compound; space group; case; theory; remark; result
CaGe4O9; C2; Cl on O's site, site 4c at 0.22 0.67 0.4, in the growth that favours it most; r2SCAN with HSE06 band edges; -; "ΔEf(q = +1) with the Fermi energy at the VBM -1.74 eV; ΔEf(q = -1) with the Fermi energy at the VBM 6.14 eV"
monoclinic Pb2Ti3O8; #12; native Pb interstitial; r2SCAN+rVV10 with HSE06 band edges; further charges may be stable; "zero-phonon line for hole capture in charge state +1 1.71 eV; Franck–Condon shift for hole capture at charge +1 0.55 eV; mean energy of the phonons coupled to hole capture by a centre of charge +1 44 meV; classical hole capture barrier from the configuration coordinate diagram (initial charge +1) 0.62 eV; photoluminescence peak energy for radiative recombination of a valence-band hole with the defect in charge state +1 1.16 eV; spectral width of the emission at T = 300 K (h⁺ capture, initial q = +1) 0.44 eV"
orthorhombic FeB4 (iron tetraboride); #58; (100) surface, outermost layer half a plane of B, subsurface B; DFT-r2SCAN; -; surface energy γ 2.30 J/m^2
orthorhombic GaAl4Sb5(110) surface; #44; outermost layer half a plane of Ga, subsurface Sb, from the bulk band edges; DFT-HSE06; -; electron affinity (EA) 3.41 eV